Computed values

[PBEsol on HSE06 geometries] monoclinic hafnium oxide, Lu–C complex (Lu_Hf–C_O), charge +2, spin 1/2, on the O site with 3 Hf at a mean 2.08 Å, about C1 symmetry, nucleus: Hf with 7 O at 2.08 to 2.20 Å, 2.91 Å from the atom with the most spin (remark: the isotropic part lacks core polarization): A_iso(¹⁷⁷Hf) = 21.8 MHz, ¹⁷⁷Hf anisotropic hyperfine parameter b (A∥ = a + 2b) = 2.44 MHz